DFT results

crystal	symmetry	case	theory	result
h-BN	P6_3/mmc, No. 194	under uniaxial strain of +1.5% in the [1-100] direction	rev-vdW-DF2	energy difference ΔE with respect to the unstrained lattice 5.098 meV/atom; stress along the uniaxial loading direction (positive for tension) 12.16 GPa
Janus SnSSe	P3m1	+1.5% biaxial strain in the (0001) plane	MS2	average electron effective mass 0.34 mₑ